Computed values

r²SCAN predicts that migration of the Be interstitial in Ti (P6₃/mmc) has a μ(Be) in the lowest-energy state of 0 Bohr magnetons, a defect-induced volume change upon relaxation, lowest-energy state of 11.1 Å^3 and a shortest Be-Ti distance in the lowest-energy state of 2.22 angstrom.